r2SCAN gives Ru2RhAl3 in P4/mmm a calculated band gap of 0.00 eV.

HSE06 gives PbZrSi2O7 in C2 (at the lattice parameters of CaZrSi2O7) a calculated band gap of 5.00 eV.

DSH gives C6H3I3 in P212121 (at 1.5 GPa) a calculated band gap of 4.74 eV.

r2SCAN gives V8Cd in I4/mmm a calculated band gap of 0.00 eV.

LDA predicts that hexaiodobenzene (C6I6) (biaxially strained by -2.25% in the (001) plane, cell otherwise fixed) has a calculated band gap of 0.97 eV.

B3PW91 predicts that Tl6AlGaPtO8 in F-43m has a calculated band gap of 1.90 eV.

PBEsol predicts that Hf4Pd2AgAu5 in I4mm (I4mm-type order, 10% pairs of dissimilar atoms) has a calculated band gap of 0.00 eV.

HSE06 predicts that SrIrPd in Imma has a calculated band gap of 0.00 eV.

MS2 predicts that ScNi2Si3 in I4/mmm has a calculated band gap of 0.00 eV.

HISS predicts that Ba2Zn2Sn in C2/c has a calculated band gap of 0.00 eV.

HSE06 gives CaTiBr6 in R-3 a calculated band gap of 2.41 eV.

HSE06 predicts that MgPb3S3Se in R3m ((0001)-plane biaxial strain: +4.5%) has a calculated band gap of 1.07 eV.

OFR2 gives CaCu4As2 in R-3m a calculated band gap of 0.00 eV.

HSE06 predicts that Zr2SSe3 in Pm has a calculated band gap of 1.10 eV.

B3PW91 gives Sn3Zr2SSe9 in P3m1 a calculated band gap of 1.33 eV.

HSE06+D3(BJ) gives C4H6N2Te2Ge in Pmmn (at 4 gigapascals) a calculated band gap of 2.79 eV.

r²SCAN+D3(BJ) gives LaHBrI in P-3m1 a calculated band gap of 3.62 eV.

SCAN predicts that NiGe2 in Cmce ((010)-plane biaxial strain: +2%) has a calculated band gap of 0.00 eV.

Hartree-Fock predicts that CuAgAl2S2Te2 in C2 (P1 order with 50% unlike pairs) has a calculated band gap of 8.07 eV.

mBEEF gives Mg5PrLu2 in I4/mmm a calculated band gap of 0.00 eV.

rVV10 gives BiSb3S3 in R-3m ((0001)-plane biaxial strain: +1%) a calculated band gap of 0.00 eV.

SCAN0 predicts that high-temperature BaSiO3 ((001)-plane biaxial strain: -1.2%) has a calculated band gap of 7.43 eV.

HSE06 gives NiAg2Cu2Al5 in Cm a calculated band gap of 0.00 eV.

HSE06 predicts that Mg14Si5O24 in Pbam (-1% biaxial strain in the (001) plane) has a calculated band gap of 6.92 eV.

HSE06 gives LaY2Lu3O9 in Cm a calculated band gap of 5.43 eV.

HSE06 predicts that NpMn2Si2 in P4/mmm has a calculated band gap of 0.00 eV.

HISS predicts that TiPt2Al in P4/mmm has a calculated band gap of 0.00 eV.

PBEsol predicts that PdNiCuSn in Pmmm has a calculated band gap of 0.00 eV.

HSE06 gives La2Mn2O5 in Pbam a calculated band gap of 0.00 eV.

PBEsol predicts that Ga6AlPSb6 in Imm2 ((001)-plane biaxial strain: -1%) has a calculated band gap of 0.23 eV.

r2SCAN predicts that KHgH3 in Pm-3m has a calculated band gap of 0.00 eV.

LDA predicts that NbPt8 in I4/mmm has a calculated band gap of 0.00 eV.